DFT results

the reaction BH3* → BH2* + H* on Mo(321) precovered with 6.3 I per nm², 1.11 nm² cell | optB88-vdW//rev-vdW-DF2 (remark: the same calculation in rev-vdW-DF2 missed its lab check on clean surfaces' barriers; any barrier to entering the layer is left out) | energy of the transition state relative to the gas-phase reactant: -1.71 eV